pristine Ru(0001), reaction [C6H15O3Si]* + RuCp2 → C5H5* + [C6H15O3Si]Ru(C5H5)* (RuCp2 = bis(cyclopentadienyl)ruthenium) at a full inhibitor layer of trimethoxy(propyl)silane (bound by Si(nPr)(OMe)3 → SiC6H15O3* + ½ H2; 1.9 per nm²), lateral cell area 1.57 nm², under 10 Pa of gas
functional: transition-state theory on rev-vdW-DF2//r2SCAN+rVV10
remark: not checked against measurements; a structure isn't fully relaxed; from a constrained structure, not a true saddle; the final products' energy is unknown; with estimated vibrations
log10 of the net rate per site in s⁻¹, ignoring competing reactions (150 °C): -46.8
log10 of the net rate per site in s⁻¹, ignoring competing reactions (250 °C): -37.9
log10 of the net rate per site in s⁻¹, ignoring competing reactions (350 °C): -31.9

methylated amorphous SiO₂ with 2.8 Si-CH₃/nm² and 1.4 OH/nm² (model of SiOCH), reaction [C8H17O3P]H* + RuO4 → [C8H17O3P]ORuO2(OH)* at a full inhibitor layer of octylphosphonic acid (bound by OctPO3H2 + OH* → PC8H18O3* + H2O; 0.7 per nm²), lateral cell area 1.45 nm², under 10 Pa of gas
functional: transition-state theory on HSE06-D3(BJ)//r2SCAN+rVV10
remark: not checked against measurements; its electronic state is in doubt; one patch of a glass that a learned potential made; the slab may have a lower form; with estimated vibrations
log10 of the net rate per site in s⁻¹, ignoring competing reactions (150 °C): -4.7
log10 of the net rate per site in s⁻¹, ignoring competing reactions (250 °C): -3.7
log10 of the net rate per site in s⁻¹, ignoring competing reactions (350 °C): -2.9